Calculated properties

Within a mean-field microkinetic model on rev-vdW-DF2 (worse than guessing on published processes), thermally activated ALD of Ir on the (111) face of iridium by dosing Ir(EtCp)(1,5-COD), then O₂ and finally NH₃ in each cycle (doses: 10 Pa for 2 s then 100 Pa for 10 s then 100 Pa for 10 s, with 5 s purges, cod: 1,5-cyclooctadiene) (remark: this model missed its lab check; the model has no sink for the precursor's carbon, so any that stays limits growth; no growth of Ir, with solid C favoured; that may be false, as this functional puts deposition too far uphill) is found to have a net Ir growth per cycle (200 °C) of 0.00 atoms/nm². Within a mean-field microkinetic model on r²SCAN+rVV10//rev-vdW-DF2 (worse than guessing on published processes), thermal ALD of IrSi on Si-terminated IrSi(011) (axes b < a < c) from Ir(EtCp)(cod), then Si2Cl6, then H2 (doses: 10 Pa for 2 s then 100 Pa for 10 s then 100 Pa for 10 s, with 5 s purges, cod: 1,5-cyclooctadiene) (remark: this model missed its lab check; growth from the precursor alone may be false; the model has no sink for the precursor's carbon, so any that stays limits growth; no growth of IrSi; that may be false, as this functional puts deposition too far uphill) is found to have a net Ir growth per cycle (100 °C) of 0.00 atoms/nm² and a net Si growth per cycle (100 °C) of 0.00 atoms/nm².